amorphous SiO₂ surface carrying 4.1 × 10¹⁴ OH/cm², band of the Si-O stretch of O bonded to Mo and Si (mixed with the Si-O stretch of OH bonded to Si; 2 modes per cell) at the reacting site after the step O-H* + (O)2MoCl3* → (O)3MoCl2* + HCl (earlier: MoCl5 binds at O-H and loses Cl as HCl, then the grafted group loses Cl as HCl to another O-H), 1.5 nm² cell by rev-vdW-DF2 (remark: such values missed their lab check in r2SCAN+rVV10; one small patch, and a learned potential made the glass; the product may have lower forms) => intensity-weighted average harmonic wavenumber 912 cm^-1